Calculated properties

Crystal, Symmetry, System, Method, Se–B distance to the 4 nearest B neighbors [angstrom], Se–B stretching force constant for the 4 nearest B neighbors [eV/Å²]
cubic BAs, F-43m, "Se on As's site, charge +1", r2SCAN, 2.12, 4.5